Computed values

According to DFT (LDA), FePtAl2 (P4/mmm) has a bulk elastic modulus of 214 GPa.

At the PET-OMat-S (machine-learned potential) level, SrAuAs (P63/mmc) shows a bulk elastic modulus of 56 GPa.

According to MACE-MPA-0 (machine-learned potential), hexagonal Co4Fe3Pd (P-6m2) has a bulk elastic modulus of 150 GPa.

At the DFT-PBEsol level, L12 zirconium trialuminide shows a bulk elastic modulus of 109 GPa.

According to MACE-MPA-0 (machine-learned potential), tetragonal YMgAsO (P4/nmm) has a bulk elastic modulus of 76 GPa.

According to SevenNet-0 (machine-learned potential), orthorhombic Y4CoCuS2 (Amm2) has a bulk elastic modulus of 80 GPa.

At the DFT (r2SCAN) level, hexagonal ScTiNi4Al2 (P-6m2) shows a bulk elastic modulus of 145 GPa.

According to SevenNet-0 (machine-learned potential), monoclinic MnCoLiAu6 (Cm) has a bulk elastic modulus of 119 GPa.

At the MACE-MPA-0 (machine-learned potential) level, Sr2ZrRuO6 (Fm-3m) shows a bulk elastic modulus of 158 GPa.

At the PET-OMat-S (machine-learned potential) level, tetragonal YPd2P2 (P4/nmm) shows a bulk elastic modulus of 128 GPa.

According to PET-OMat-S (machine-learned potential), trigonal Al3CoNi (P3m1) (in the Al3NiPt lattice) has a bulk elastic modulus of 87 GPa.

According to SevenNet-0 (machine-learned potential), monoclinic MnRh2Pt6 (C2/m) (remark: not the ground state) has a bulk elastic modulus of 201 GPa.

At the DFT (r2SCAN) level, K2ThF6 (P-62m) shows a bulk elastic modulus of 50 GPa.

According to SevenNet-0 (machine-learned potential), hexagonal Pt5Cu (P-6m2) has a bulk elastic modulus of 228 GPa.

At the PET-MAD-S 1.6+D3(BJ) (machine-learned potential) level, Ga2TeSe (P63mc) shows a bulk elastic modulus of 29 GPa.

According to DFT-PBEsol, tetragonal Nb3TaMo4 (P4/mmm) has a bulk elastic modulus of 236 GPa.